At the DFT-r2SCAN level, A15 V<sub>3</sub>Sb (r²SCAN geometry) shows a ρ₀λ figure of merit in the constant-mean-free-path approximation of 31.0 ×10⁻¹⁶ Ω m².

At the r2SCAN ΔSCF on HSE06 geometries level, a Si atom (bonded to 4 O at 1.60 to 1.65 Å; 2.3 Å from the defect's centre; 0.3 Å into the amorphous InGaZnO4 from the interface) at interstitial H (charge +1; 1.8 Å into the amorphous SiO2 from the interface) in a stack of amorphous SiO2 on amorphous InGaZnO4 (remark: atoms' shifts narrowly missed their lab check; one small model of the interface; includes a wider rearrangement of the stack; the frozen core made Si's shifts 12% too large in test molecules) shows a ΔE<sub>B</sub>(Si 2p) relative to the same atom in the defect-free system of 1.28 eV.

According to HSE06 (partly with r2SCAN force constants) + T-matrix and Boltzmann transport, Cd<sub>C</sub> in zinc blende SiC (+4 charge state, excluding phonon scattering by free carriers) (remark: the same calculation in r2SCAN missed its lab check on dopants that give free carriers; the defect's scattering is probably a little low; from a small supercell, whose images affect the defect strongly; rough, as an atom is too loosely held to be harmonic) has a 300 K lattice thermal conductivity at a defect density of 1E17 cm-3 of 529 W/m-K, a phonon heat conductivity for 1 × 10¹⁸ defects per cubic centimetre at 300 K of 511 W/m-K, a κ<sub>L</sub> at 300 K with 1 × 10¹⁹ defects/cm³ of 417 W/m-K, a lattice thermal conductivity at 300 K for a defect concentration of 1 × 10²⁰ cm⁻³ of 182 W/m-K and a phonon thermal conductivity at 300 K and a defect density of 1 × 10²¹ cm⁻³ of 40.6 W/m-K.

At the RPBE ΔSCF on r2SCAN+rVV10 geometries level, a C atom (in CH3; bonded to 3 H, and to Si of the surface) of reacted AlMe3 (split into C2H6Al (on Ni and Si) and CH3 (on Si)) on clean NiSi(010) (Pnma setting, b the shortest axis) (θ = 0.89 nm⁻²) (remark: not checked against measurements; the thin slab distorts; the surface is metastable, as it has a lower form; other products may be lower) shows a C 1s binding energy shift relative to C bonded to 3 H and Al in gas-phase trimethylaluminum, with the work function of the adsorbate-free surface added of -1.31 eV.

According to HSE06 ΔSCF on r2SCAN+rVV10 geometries, an N atom (in C12H29HfN3; bonded to 2 C and Hf; N-C 1.38 to 1.46 Å, N-Hf 2.10 Å) of the adsorbed product of the step O-Hf(NEt2)3* + H → O-Hf(NEt2)2(NEtCHMe)* + H2 (earlier: Hf(NEt2)4 binds at O-H and loses NEt2 as HNEt2) on SiO<sub>2</sub>(101) (α-cristobalite, single SiOH: 4.9 nm⁻²) (θ = 0.61 nm⁻²) (remark: not checked against measurements; the product may have lower forms) has a core-level N 1s binding-energy shift (relative to N bonded to 2 C and Hf in gaseous Hf(NEt2)4) of 0.82 eV.

According to r2SCAN+rVV10//rev-vdW-DF2, CH3 adsorbed on Si-terminated IrSi(011) (axes b < a < c) precovered with 3.2 (Cp) per nm² (A = 1.57 nm²) (remark: the same calculation in rev-vdW-DF2 missed its lab check on clean surfaces; the clean surface's cell may differ in width) has an E<sub>ads</sub> − E<sub>ads</sub>(clean surface), positive if weaker of 0.70 eV.

At the HISS level, an O vacancy with added H near the interface of amorphous Al2O3 on amorphous InGaZn4O7 (2.2 Å into the amorphous InGaZn4O7 from interface 1) (remark: one site in one model; a metastable level in HSE06; the passivant doesn't stay bonded at the defect; the same calculation in HSE06 missed its lab check) shows a Fermi level above the amorphous InGaZn<sub>4</sub>O<sub>7</sub> VBM at which charge states +2 and +1 have equal formation energy of 2.05 eV.

According to transition-state theory on r2SCAN+rVV10, tetrakis(tert-butoxo)hafnium adsorbed on a full inhibitor layer of ethanol (bound by EtOH + OH* → C2H5O* + H2O; 5.9 per nm²), less one molecule per cell, on amorphous HfO2 with 6.7 OH per nm² (1.19 nm² cell) (remark: not checked against measurements; crowded by its periodic images; one patch of a glass that a learned potential made; with estimated vibrations) has a log10(ν<sub>des</sub> / s⁻¹) for desorption of the intact molecule at 250 °C of 20.8.

At the HSE06 on r2SCAN geometries level, an In atom (neighbours O at 2.14, 2.19, 2.19, 2.23, 2.32 and 2.33 Å; nearest metal Zn at 3.04 Å; 4.88 Å from the defect) at an O vacancy (charge +1; the missing O was bonded to 3 In; nearest metals In at 1.9 Å, In at 2.0 Å, In at 2.6 Å, Ga at 2.9 Å and In at 3.1 Å) in low-density amorphous structure of InGaZnO<sub>4</sub> at 5.53 grams per cubic centimetre (remark: not checked against measurements; a learned potential made the glass; this method's Ga and In couplings were 30 to 70% too small in two measured radicals; the isotropic part lacks core polarization; this form is never the stable one in HSE06) shows an isotropic hyperfine parameter a for In-115 of 77.6 MHz, a principal value of A(¹¹⁵In) with the smallest magnitude of 76.0 MHz, an A<sub>mid</sub>(¹¹⁵In) (hyperfine principal value of intermediate magnitude) of 76.3 MHz and a ¹¹⁵In A-tensor principal value (largest by absolute value) of 80.6 MHz.

At the dielectric-dependent range-separated hybrid r2SCAN level, Hf on Te's site in free-standing monolayer 2H-MoTe2 (remark: the defect holds the carrier little better than the perfect sheet does; the same atoms are lower as another defect; such values missed their lab check) shows a (0/1−) charge transition level above the VBM of 1.70 eV, a (0/1−) charge transition level below the CBM of 0.20 eV and a vacuum-aligned ε(0/-1) of -3.70 eV.

According to transition-state theory on optB88-vdW//r2SCAN+rVV10, the reaction ZnEt2 → ZnEt* + Et* (ZnEt2 = diethylzinc) at a full inhibitor layer of aniline (bound by aniline → C6H6N* + ½ H2; 2.6 per nm²), less one molecule per cell, on bare (110) face of molybdenum (supercell area 1.54 nm², p<sub>gas</sub> = 10 Pa) (remark: not checked against measurements; from a constrained structure, not a true saddle; with estimated vibrations) has an Arrhenius activation energy at 250 °C, relative to the adsorbed state of 0.16 eV, a common logarithm of the forward reaction rate coefficient (per second, from the adsorbed state) at 250 °C of 11.6, a lg(k<sub>rev</sub>/s⁻¹), T = 250 °C of 7.6 and a log10 of the probability of reaction per gas-surface collision at 250 °C of 0.0.

According to DFT-HSE06, interstitial O in wurtzite GaN [P63mc] (charge -1, spin 1/2, about Cs symmetry, nucleus: Ga with 4 N at 1.95 to 1.99 Å, 4.31 Å from the atom with the most spin, mean of 2 alike) (remark: this charge is never the stable one) has a ⁶⁹Ga nuclear quadrupole coupling eQV_zz/h of 13.0 MHz, an asymmetry parameter of the electric-field-gradient (EFG) tensor of 0.76, an integrated spin magnetization in the atom's Voronoi volume of 0.001 electrons and a d-projected spin magnetization within the atom's PAW sphere of 0.001 electrons.

According to DFT (LDA), Gd-substituted polar orthorhombic ZrO<sub>2</sub> with Gd on 6.25% of cation sites and 1.56% of the O sites vacant to compensate it (film orientation (111), 0% biaxial strain, Zr<sub>30</sub>Gd<sub>2</sub>O<sub>63</sub> simulation cell, one quasi-random structure) (remark: not checked against measurements) has a lattice parameter a of 5.211 angstrom, a b of 5.042 angstrom and a c lattice parameter of 5.085 angstrom.

At the PBEsol + a Boltzmann size-effect model level, Heusler Cu<sub>2</sub>ScAl (single-crystalline, specularity parameter p = 0, average over crystal orientations) (remark: not checked against measurements; its bulk resistivity comes from a calculation that missed its lab check) shows a 295 K resistivity of a 5 nm-thick film of 26.4 μΩ cm, a 295 K resistivity of a 10 nm-thick film of 20.1 μΩ cm, a 295 K resistivity of a 20 nm-thick film of 16.7 μΩ cm and a 295 K resistivity of a 50 nm-thick film of 14.8 μΩ cm.

According to PBEsol ΔSCF on r2SCAN+rVV10 geometries, a surface Al atom (bonded to 6 Ni and 4 Al, and to F of the adsorbate; 0.1 Å above the adsorbate-free surface's top heavy atom; one of 2 alike) beside reacted XeF2 (split into Xe (with no bond to the surface) and 2 × F (on Al)) on clean NiAl(110) surface (θ = 1.08 nm⁻²) (remark: its lab check passed, but had no case like this; its calibration, in a metal, may not carry over; other products may be lower) has an Al 2p3/2 BE (vs. E<sub>F</sub>, one-point calibration to experiment) of 72.95 eV.

According to rev-vdW-DF2, S in place of one Cu atom 3.7 Å below the Cu(110) surface has a S height above the topmost atoms of the clean surface of -3.53 angstrom, a S off-centering distance of 0.21 angstrom, a nearest-neighbor S–Cu distance of 2.47 angstrom, an atoms-in-molecules (AIM) charge of sulfur of -0.62 e and a maximum relaxation distance of any host atom of 0.17 angstrom.

At the DFT-PBEsol level, a 4-atom Pt cluster on Ag(111) (lowest form found, unreacted with the surface) (remark: the same calculation in r2SCAN+rVV10 missed its lab check; rests on an intact structure that is metastable against reacting with the surface) shows an E<sub>b</sub>/n relative to isolated adatoms (positive = attractive) of 0.74 eV, an energy to remove one atom from the cluster as an isolated adatom of 1.12 eV, an energy per atom above the bulk-metal reference of 1.43 eV and a splitting energy into 2-atom + 2-atom adsorbed clusters of 1.51 eV.

At the PBE0-D3(BJ)//ωB97X-D3(BJ) level, the gas-phase dissociation guan → (CH3)2NC(N)NCH(CH3)2 + iPr (parent molecule: the neutral radical of the N,N'-diisopropyl-2-dimethylamidoguanidinato ligand) (remark: not checked against measurements) shows a bond dissociation energy (BDE) at 0 K of 2.94 eV.

At the r2SCAN molecular dynamics level, a primary C recoil in cubic C [Fd-3m, no. 227] (primary knock-on atom with 4 bonds to C, given 56.3 eV of kinetic energy along [-1 -0.48 0.9], 16° from head-on with a bonded neighbor, aimed 0.4 Å wide of the C atom 1.5 Å ahead, one 184-atom simulation at 0 K) shows a number of surviving C vacancies of 1, a final count of defect atoms (interstitials + shifted atoms + antisites) of 2, a number of replacement atoms (excluding antisites) of 1 and a final PKA distance d<sub>final</sub> from its starting site of 2.0 angstrom.

At the r2SCAN+rVV10 level, anatase TiO<sub>2</sub>(101) with 3.4 HCl per nm² adsorbed on the clean surface (cell area 1.16 nm²) shows a slab VBM vs. vacuum of -8.05 eV and a lowest unoccupied state of the slab, referenced to the vacuum level of -5.64 eV.

At the r2SCAN+rVV10 level, the reaction C3H7* → H* + C3H6(g) (β-hydride elimination; the group's β H atom goes to the Si atom that bore the alkyl) at the two atoms of one dimer (Si-C3H7 and Si-H) on Si(001) 2×1 surface without co-adsorbates (surface supercell of 2.36 nm²) shows a d(H-Si) of the new bond, product of 1.49 angstrom.

At the ωB97X-D3(BJ) level, the reactant complex of the gas-phase abstraction RhCl3 + SiH3 → RhCl2 + SiH3Cl (doublet) shows a d(Rh–Cl) for the bond broken by the reaction of 2.16 angstrom, a Rh-Cl Mayer bond order (bond broken by the reaction) of 1.09, a Si–Cl separation for the bond created by the reaction of 2.99 angstrom and a MBO(Si–Cl) for the bond formed during the reaction of 0.07.

At the scalar-relativistic r2SCAN level, an isolated neutral Ge–Bi atom pair (lowest state found, φ defined by V(r) = (Z_1Z_2e²/4πε_0r)φ(r)) (remark: not checked against measurements) shows a screening function of the repulsive pair potential at 0.8 Å of 0.0124, a screening function of the repulsive pair potential at 0.9 Å of 0.00857 and a screening function of the repulsive pair potential at 1 Å of 0.00589.

At the r2SCAN ΔSCF on r2SCAN+rVV10 geometries level, a surface Ru atom (bonded to 6 Al and 4 Ru, and to 2 C and Ru of the adsorbate; 0.3 Å above the adsorbate-free surface's top heavy atom; one of 2 alike) beside intact adsorbed (2,4-dimethylpentadienyl)(ethylcyclopentadienyl)ruthenium on clean RuAl(110) surface (θ = 1.00 nm⁻²) (remark: its lab check passed, but had no case like this; partly dissociated, with a bond stretched by over 18%; its calibration, in a metal, may not carry over) shows a Ru 3d5/2 BE (vs. E<sub>F</sub>, one-point calibration to experiment) of 279.22 eV.

At the DFT-r2SCAN level, the Σ31 (7-32)[11-2] symmetric tilt grain boundary in CsCl-type IrAl shows a shortest Al–Al interatomic distance of 2.49 angstrom, a minimum Al-Ir distance of 2.41 angstrom and a shortest Ir–Ir interatomic distance of 2.50 angstrom.

According to DFT-r2SCAN, Al on Mo's site in Mo3Si [Pm-3n] has a ΔV<sub>rel</sub>, 216-site supercell of -0.1 Å^3, a d<sub>min</sub>(defect–Mo) of 2.45 angstrom and a Bader net charge of the aluminum atom forming the defect of 2.02 e.

At the DFT-r2SCAN level, the O<sub>i</sub>-Ti<sub>In</sub> complex in bixbyite In<sub>2</sub>O<sub>3</sub> (most stable configuration of each charge state) (remark: not checked against measurements) shows a lowest eigenvalue of the elastic dipole tensor in charge state +1, with the Fermi level at the VBM (positive for lattice expansion) of -2.5 eV, a median eigenvalue of P<sub>ij</sub> for q = +1 and E<sub>F</sub> = E<sub>v</sub> (positive = lattice expansion) of -0.6 eV and a highest principal component of the elastic dipole tensor, P<sub>max</sub> (charge state +1, Fermi level at the valence band maximum, positive for expansion of the host) of 2.3 eV.

At the scalar-relativistic LDA level, an isolated pair of neutral Rh and Re atoms (lowest electronic state found, head-on collision, by centre-of-mass energy) (remark: not checked against measurements) shows a distance of closest approach at 300 eV of 0.948 angstrom, a distance of closest approach at 1000 eV of 0.723 angstrom and a distance of closest approach at 3000 eV of 0.533 angstrom.

According to B2GP-PLYP-D3(BJ)//ωB97X-D3(BJ), dissociative ionization of gaseous IrCl3 into IrCl2 + Cl⁺ + 2 e⁻ by electron impact (remark: not checked against measurements) has a thermodynamic threshold (T = 0 K) of 15.38 eV.

At the DFT-PBEsol level, polar orthorhombic (Pca21) HfO2 with Ba on 3.12% of the cation sites and compensating vacancies on 1.56% of the O sites ((111) film at 0% biaxial strain, one quasi-random Hf31BaO63 cell) (remark: not checked against measurements) shows a lattice parameter a of 5.249 angstrom, a b of 5.021 angstrom and a c lattice parameter of 5.065 angstrom.

At the ωB97X-D3(BJ) level, gaseous MoCpF⁺ (quartet, cation of: (cyclopentadienyl)fluoromolybdenum) shows a shortest center-to-ligand Mo-C distance of 2.282 angstrom, a longest Mo–C distance from the central atom to a ligand of 2.289 angstrom, a molybdenum–fluorine distance of 1.852 angstrom and an angle between the Mo–Cp centroid vector and the Mo–F bond of 178 °.

According to rev-vdW-DF2, the surface reaction PtCl<sub>2</sub>* → PtCl* + Cl* on the Si-terminated PtSi(011) surface (axes b < a < c) (remark: the surface itself rearranges) has a d(Pt–Cl) at the transition state for the bond being cleaved of 3.70 angstrom, a magnitude of the imaginary frequency at the transition state in the rigid-slab approximation of 74 cm^-1, a total net Bader charge of the adsorbed species in the TS geometry of -1.90 e and a ZPE difference between transition state and initial state of -0.01 eV.